Compound  Symmetry  System  Method  Remark  Result
tetragonal As4BeSi2Zn (101) surface  I-4  outermost layer half a plane of As, subsurface Zn, from the bulk band edges  r²SCAN  -  ionization potential (IP) 4.78 eV
baddeleyite (O2Zr)  -  La replacing Zr paired with Ti replacing Zr (La_Zr–Ti_Zr)  r²SCAN  the host may rearrange around La_Zr–Ti_Zr(+1); the host may rearrange around La_Zr–Ti_Zr(+2)  ε(2+/+) − Ev -0.43 eV
monoclinic Ge2LaPt2 (001) surface  P2_1/c  outermost layer Pt, subsurface LaPtGe  r²SCAN  -  surface energy per unit area 1.16 J/m²
triclinic Bi4O11Ru2 (010) surface  P-1  outermost layer BiO, subsurface O and Bi, from the bulk band edges  r²SCAN  -  ionization potential (IP) 4.91 eV